Simulation summary

Q: What does harmonic transition-state theory on rev-vdW-DF2 give for the elementary step (CH₃)₃CNH₂* → CH₃C(CH₂)(CH₃)NH₂* + H* on EtCp-covered Ru(0001) (1.9 EtCp nm⁻²) (1.59 nm² cell) (remark: this method missed its lab check on clean surfaces' barriers; any barrier to entering the layer is left out; may be too fast, as any rise to the separated fragments isn't counted)?
A: The log10 of the reaction probability per collision from the gas (300 °C, if the layer doesn't block it) is -0.7.

Q: What does harmonic transition-state theory on RPBE//rev-vdW-DF2 give for HCOOH* dissociation into HCO* and OH* on F-precovered Mo(110) (10.7 F/nm²) (1.12 nm² cell) (remark: the layer has a lower arrangement that the search missed; the barrier may be too high, as the path starts above the reactants' lowest state; the layer rearranges into a higher form than its reference, and a lower one may exist; any barrier to entering the layer is left out)?
A: The log10 of the reaction probability per collision from the gas (300 °C, if the layer doesn't block it) is -7.5.

Task: estimate the harmonic transition-state theory on r²SCAN+rVV10//rev-vdW-DF2 result for the reaction AlH(CH3)2* → Al(CH3)2* + H* on Al-terminated θ-CuAl2(001) precovered with 6.8 CH3 per nm² (1.46 nm² cell) (remark: the same calculation in rev-vdW-DF2 missed its lab check on clean surfaces' barriers; the barrier may be too high, as the path starts above the reactants' lowest state; the surface itself rearranges; the layer rearranges into a higher form than its reference, and a lower one may exist).
Answer: log10 of the reaction probability per collision from the gas (300 °C, if the layer doesn't block it) -1.7

Task: estimate the harmonic transition-state theory on rev-vdW-DF2 result for H scission step AlH₂(N(CH₃)₂)* → AlH(N(CH₃)₂)* + H* on the Al/Ir termination of IrAl(110) (remark: this method missed its lab check on barriers).
Answer: log10 of the reaction probability per collision from the gas (300 °C) 0.0

Task: estimate the harmonic transition-state theory on r²SCAN+rVV10//rev-vdW-DF2 result for dissociation of adsorbed SiH₃OC(CH₃)(CHC(CH₃)(O)) into acac* and SiH₃* on Rh(111) (acac: acetylacetonate) (remark: the same calculation in rev-vdW-DF2 missed its lab check on barriers; the barrier may be far too high, as the path may not begin at the reactant's lowest pose; it probably has a faster way to split; no saddle was found on the path; the slab's lower magnetic state isn't used; a reactant or product has no intact minimum; further bonds break past the saddle).
Answer: log10 of the reaction probability per collision from the gas (300 °C) 0.0

Task: estimate the harmonic transition-state theory on r²SCAN+rVV10//rev-vdW-DF2 result for the reaction Ir(EtCp)(cod)* → Ir(cyclo[C(CHCH3)CHCHCHCH])(cod)* + H* on Ir(111) precovered with 0.6 (EtCp) per nm² (1.61 nm² cell, cod: 1,5-cyclooctadiene) (remark: the same calculation in rev-vdW-DF2 missed its lab check on clean surfaces' barriers; any barrier to entering the layer is left out; may be too fast, as any rise to the separated fragments isn't counted).
Answer: log10 of the reaction probability per collision from the gas (300 °C, if the layer doesn't block it) 0.0

Task: estimate the harmonic transition-state theory on r²SCAN+rVV10//rev-vdW-DF2 result for the reaction Si2H6* → SiH3SiH2* + H* on Si-terminated tetragonal MoSi2(112) precovered with 19.4 Mo per nm² (1.24 nm² cell) (remark: the same calculation in rev-vdW-DF2 missed its lab check on clean surfaces' barriers; the surface itself rearranges; the layer rearranges into a lower form than its reference; only an estimate, as no saddle converged).
Answer: log10 of the reaction probability per collision from the gas (300 °C) 0.0